Calculated properties

Compound & System & Method & Remark & Result \\
\hline
clean m-HfO2(-111) & F atom (bonded to B, and to Hf of the surface; one of 2 alike) of intact adsorbed BF3, adsorbed at a surface density of 0.76 × 10¹⁴ per cm² & PBEsol ΔSCF on r²SCAN+rVV10 geometries & its lab check passed, but had no case like this & F 1s BE (vs. E_vac of the adsorbate-free surface, one-point calibration to experiment) 691.38 eV \\
hydroxylated wurtzite ZnO(0001) (5.6 bridging OH/nm²) & F atom (in ClF2; bonded to Cl, and to Zn of the surface) of reacted ClF3 (split into ClF2 (on O and Zn) and F (on Zn)), adsorbed at a surface density of 0.92 × 10¹⁴ per cm² & PBEsol ΔSCF on r²SCAN+rVV10 geometries & its lab check passed, but had no case like this; the slab has an unscreened polarization field; the slab's own field lowers the top's lines by roughly 0.2 eV against the substrate's; other products may be lower; less sure, as electrons probably drifted into a level that the hole pulls down & F 1s BE (vs. E_vac of the adsorbate-free surface, one-point calibration to experiment) 687.54 eV \\
bare CoSi2(111) slab whose topmost trilayer is Si–Co–Si & F atom (bonded to Ta; one of 3 alike) of intact adsorbed TaF5, adsorbed at a surface density of 0.91 × 10¹⁴ per cm² & r²SCAN ΔSCF on r²SCAN+rVV10 geometries & its lab check passed, but had no case like this; partly dissociated, with a bond stretched by over 18% & F 1s binding energy (referenced to the Fermi level, calibrated to one measured line) 684.92 eV \\
OH-terminated m-ZrO2(-111) (4.5 bridging OH nm⁻²) & F atom (bonded to Xe, and to Zr of the surface) of intact adsorbed XeF2, adsorbed at a surface density of 0.75 × 10¹⁴ per cm² & PBEsol ΔSCF on r²SCAN+rVV10 geometries & its lab check passed, but had no case like this; at best metastable, as a reacted form is lower; less sure, as electrons probably drifted into a level that the hole pulls down & F 1s BE (vs. E_vac of the adsorbate-free surface, one-point calibration to experiment) 689.93 eV \\
bare InAs(110) & F atom (in F5W; bonded to W; F-W 1.90 Å; one of 4 alike) of the adsorbed product of the step WF6 → WF5* + F*, coverage 0.64 per nm² & PBEsol ΔSCF on r²SCAN+rVV10 geometries & its lab check passed, but had no case like this; the product may have lower forms; less sure, as electrons probably drifted into a level that the hole pulls down & F 1s BE (vs. E_vac of the adsorbate-free surface, one-point calibration to experiment) 689.89 eV \\
bixbyite In2O3(111) fluorinated to 3.4 bridge-bonded F atoms nm⁻² & F atom (in F5Mo; bonded to Mo, and to In of the surface; F-Mo 1.95 Å, F-surface In 2.23 Å) of reacted MoF6 (split into F5MoO (with O from the slab, on In) and F (on In)), adsorbed at a surface density of 0.56 × 10¹⁴ per cm² & r²SCAN ΔSCF on r²SCAN+rVV10 geometries & its lab check passed, but had no case like this; other products may be lower & F 1s BE (vs. E_vac of the adsorbate-free surface, one-point calibration to experiment) 691.30 eV \\
bare β-Si3N4 (0001) surface & F atom (in C2F3; bonded to C; F-C 1.37 Å; one of 2 alike) of reacted hexafluorobutadiene (split into C2F3 (on N and Si), C2F2 (on N and Si) and F (on Si)), adsorbed at a surface density of 0.67 × 10¹⁴ per cm² & PBEsol ΔSCF on r²SCAN+rVV10 geometries & its lab check passed, but had no case like this; the surface is metastable, as it has a lower form; other products may be lower; less sure, as electrons probably drifted into a level that the hole pulls down & F 1s BE (vs. E_vac of the adsorbate-free surface, one-point calibration to experiment) 692.12 eV \\
clean Co(0001) & F atom (bonded to W, and to 2 Co of the surface) of intact adsorbed WF6, adsorbed at a surface density of 1.19 × 10¹⁴ per cm² & r²SCAN ΔSCF on r²SCAN+rVV10 geometries & its lab check passed, but had no case like this; partly dissociated, with a bond stretched by over 18% & F 1s binding energy (referenced to the Fermi level, calibrated to one measured line) 683.73 eV \\
Si(110), with one H on each top Si atom & F atom (bonded to Si of the surface; accepting an H bond from N) of reacted NF3 (split into F2HN (with H from the slab, with no bond to the surface) and F (on Si)), coverage 0.80 per nm² & HSE06 ΔSCF on r²SCAN+rVV10 geometries & other products may be lower & F 1s BE (vs. E_vac of the adsorbate-free surface, one-point calibration to experiment) 690.35 eV \\
clean Pt(111) & F atom (bonded to Pt of the surface) of the adsorbed product of the step WF6 → WF5* + F*, adsorbed at a surface density of 0.94 × 10¹⁴ per cm² & r²SCAN ΔSCF on r²SCAN+rVV10 geometries & its lab check passed, but had no case like this; the program warned about the relaxation's electronic state; the product may have lower forms & F 1s binding energy (referenced to the Fermi level, calibrated to one measured line) 681.28 eV \\
dimerized (100) face of Si0.5Ge0.5, each dimer carrying OH on its silicon atom and H on its germanium atom, with the OH groups zigzagging from side to side along the row & F atom (bonded to Si of the surface) of reacted XeF2 (split into Xe (with no bond to the surface), F (on Ge) and F (on Si)), adsorbed at a surface density of 0.82 × 10¹⁴ per cm² & HSE06 ΔSCF on r²SCAN+rVV10 geometries & its lab check passed, but had no case like this; one random arrangement of the alloy; other products may be lower & F 1s BE (vs. E_vac of the adsorbate-free surface, one-point calibration to experiment) 690.20 eV \\
clean (10-10) surface of GaN & F atom (bonded to C; one of 6 alike) of intact adsorbed hexafluoroacetylacetone (enol), adsorbed at a surface density of 1.01 × 10¹⁴ per cm² & PBEsol ΔSCF on r²SCAN+rVV10 geometries & its lab check passed, but had no case like this; at best metastable, as a reacted form is lower & F 1s BE (vs. E_vac of the adsorbate-free surface, one-point calibration to experiment) 692.72 eV \\
OH-covered β-Ga2O3(010) (terminal hydroxyl density 5.8 nm⁻², bridging hydroxyl density 5.8 nm⁻²) & F atom (in F6Mo; bonded to Mo; one of 4 alike) of reacted MoF6 (split into F5MoO (with O from the slab, on Ga) and F (on Ga)), adsorbed at a surface density of 0.73 × 10¹⁴ per cm² & HSE06 ΔSCF on r²SCAN+rVV10 geometries & its lab check passed, but had no case like this; other products may be lower & F 1s BE (vs. E_vac of the adsorbate-free surface, one-point calibration to experiment) 689.77 eV \\
clean (110) surface of In0.5Ga0.5As & F atom (bonded to Ga and In of the surface) of reacted NF3 (split into F2N (on As) and F (on Ga and In)), adsorbed at a surface density of 0.69 × 10¹⁴ per cm² & HSE06 ΔSCF on r²SCAN+rVV10 geometries & its lab check passed, but had no case like this; the alloy is an ordered stand-in; other products may be lower & F 1s BE (vs. E_vac of the adsorbate-free surface, one-point calibration to experiment) 689.14 eV \\
1 ML H(fcc)/Ru(0001) & F atom (bonded to Si; one of 2 alike) of intact adsorbed SiF2, adsorbed at a surface density of 0.99 × 10¹⁴ per cm² & PBEsol ΔSCF on r²SCAN+rVV10 geometries & its lab check passed, but had no case like this; a bond of the surface opens & F 1s binding energy (referenced to the Fermi level, calibrated to one measured line) 685.53 eV \\
low-cristobalite SiO2 (101) facet terminated by single silanols at 4.9/nm² & F atom (in CH3F4W; bonded to W; accepting an H bond from O; one of 4 alike) of the adsorbed product of the step O-WF5* + AlMe3 → O-WMeF4* + AlMe2F (earlier: WF6 binds at O-H and loses F as HF), adsorbed at a surface density of 0.61 × 10¹⁴ per cm² & HSE06 ΔSCF on r²SCAN+rVV10 geometries & its lab check passed, but had no case like this; the product may have lower forms & F 1s BE (vs. E_vac of the adsorbate-free surface, one-point calibration to experiment) 691.27 eV \\
amorphous SiO2/monolayer MoS2 stack & added F atom (bonded to 1 H at 1.08 Å; 1.3 Å into the amorphous SiO2 from the interface) at an S vacancy with added 2 F (charge -1; spin moment 1 μB; 0.7 Å into the monolayer MoS2 from the interface) in a stack & HSE06 ΔSCF on HSE06+D3(BJ) geometries & atoms' shifts narrowly missed their lab check; one small model of the interface; the mean of any spin-split line; includes a wider rearrangement of the stack; atoms move off their sites & F 1s BE with respect to the VBM of monolayer MoS2 (calibrated to one measured peak) 682.08 eV \\
(OH + H)/Ge(100)-(2×1) (one pair per dimer, all OH on one side of the row) & F atom (in F5W; bonded to W; accepting an H bond from O; one of 4 alike) of the adsorbed product of the step O-H* + WF6 → O-WF5* + HF, adsorbed at a surface density of 0.78 × 10¹⁴ per cm² & r²SCAN ΔSCF on r²SCAN+rVV10 geometries & its lab check passed, but had no case like this; the product may have lower forms; less sure, as electrons probably drifted into a level that the hole pulls down & F 1s BE (vs. E_vac of the adsorbate-free surface, one-point calibration to experiment) 690.25 eV \\